{"formula": "CuGa2PSe2", "sg": "I-4m2", "xc": "DFT (LDA)", "calculated band gap [eV]": 0.17}
{"formula": "Bi1 S3 Sb3", "sg": "R3̄m", "case": "(0001) plane strained biaxially by +2%", "xc": "HSE06+D3(BJ)", "calculated band gap [eV]": 0.00}
{"formula": "Ti1 V2 W1", "sg": "Immm", "case": "(100) plane strained biaxially by -3%", "xc": "DFT-HSE06", "calculated band gap [eV]": 0.00}
{"formula": "Cs2 O4 U1", "sg": "Cmmm", "case": "uniaxial strain ∥ [100]: +2%", "xc": "DFT-r2SCAN", "calculated band gap [eV]": 2.21}
{"formula": "ZrTaRu2", "sg": "P4/mmm", "case": "+2.4% uniaxial strain along [100]", "xc": "DFT (LDA)", "calculated band gap [eV]": 0.00}
{"formula": "Mg1 Te2 Zn1", "sg": "Pmn2₁", "case": "uniaxial strain ∥ [100]: +2%", "xc": "DFT-HSE06", "calculated band gap [eV]": 2.52}
{"formula": "Cr1 S2", "sg": "Fmm2", "case": "cell parameters taken from VS₂", "xc": "TPSS", "calculated band gap [eV]": 0.00}
{"formula": "In1 Ni3 Sc4", "sg": "R3̄m", "xc": "PBEsol+DMFT", "calculated band gap [eV]": 0.00}
{"formula": "Sr2Bi2O2Se3", "sg": "C2/m", "xc": "r2SCAN+rVV10", "calculated band gap [eV]": 1.48}
{"formula": "ZrTaW2C4", "sg": "C2/m", "xc": "DFT-HSE06", "calculated band gap [eV]": 0.00}
{"formula": "Ca1 Pb2 S3", "sg": "I4/mmm", "xc": "DFT-r2SCAN", "calculated band gap [eV]": 1.33}
{"formula": "Hf6CN2", "sg": "P-31m", "case": "-1.5% biaxial strain in the (10-10) plane", "xc": "DFT-HSE06", "calculated band gap [eV]": 0.00}
{"formula": "Al1 Pd4 U1", "sg": "F4̄3m", "xc": "HISS", "calculated band gap [eV]": 0.00}
{"formula": "N1 W1", "sg": "I4₁md", "xc": "DFT-PBEsol", "calculated band gap [eV]": 0.00}
{"formula": "Co3 Fe1 Ge1", "sg": "Cmcm", "case": "at a pressure of 6 GPa", "xc": "vdW-DF2", "calculated band gap [eV]": 0.00}
{"formula": "Cd1 Hg1 Mg2 Te4", "sg": "P3m1", "xc": "DFT-HSE06", "calculated band gap [eV]": 1.38}